DFT results

We ran PBE on TeMoN2Br2 (space group P-6m2) and found that its ΔHf is 0.29 eV atom⁻¹. We ran PET-OMat-S (machine-learned potential) on ThRu₂Pb₂ (space group I4/mmm, #139) and found that its ΔHf is 0.21 eV atom⁻¹. We ran vdW-DF-C09 on AlGe₂TaO₆ (space group Fm3̄m, #225) (remark: doubtful: it includes the strain energy of another functional's geometry) and found that its ΔHf is -2.19 eV atom⁻¹. We ran SevenNet-l3i5 (machine-learned potential) on Co5NiGe3Si3 (space group Imm2) (remark: doubtful: it relaxed to a cell whose proportions differ from the given one's by over 8%) and found that its ΔHf is -0.23 eV atom⁻¹.